formula  symmetry  functional  result  measured
ZnAl2O4  Cmcm  HSE06 hybrid DFT  E_form -2.6 eV per atom  ZnAl2O4 (Fd-3m): formation enthalpy = -2071 kJ/mol (298 K)
CdPPt5  P4/mmm, no. 123  HSE06 hybrid DFT  mean density of states in a window of roughly ±0.2 eV centred on EF 0.295 states/eV per atom  -